Simulation summary

hybrid DFT (HSE06) predicts that the Cu2MoO4(001) surface (Fddd) (top layer Cu, then 2 O, from the bulk band edges) has an electron affinity of 3.5 eV. hybrid DFT (HSE06) predicts that the Cu2InAlSeS3(10-1) surface (P1) (top layer S, then Al, from the bulk band edges) has an electron affinity of 4.4 eV. DFT (r2SCAN) gives the SrTi2O5(001) surface (Cmcm) (top layer half a plane of SrO, then O, from the bulk band edges) an electron affinity of 2.2 eV. DFT (r2SCAN) predicts that the (110) facet of AgInO(SO4) (C2/c) (top layer O, then AgOS, from the bulk band edges) has an electron affinity of 5.1 eV. DFT (r2SCAN) predicts that the Y2Cu(SO4)2(TeO3)2(001) surface (P-1) (top layer Y, then O, from the bulk band edges) has an electron affinity of 4.9 eV. hybrid DFT (HSE06) predicts that the La(CO3)F(10-10) surface (P-62m) (top layer O, then C, from the bulk band edges) has an electron affinity of 0.2 eV. hybrid DFT (HSE06) predicts that the CuInSeS(110) surface (I2_12_12_1) (top layer S, then CuIn, from the bulk band edges) has an electron affinity of 4.7 eV. hybrid DFT (HSE06) predicts that the BaGa(BO3)F2(0001) surface (P6_3/m) (top layer GaBO3, then F, from the bulk band edges) has an electron affinity of 1.4 eV.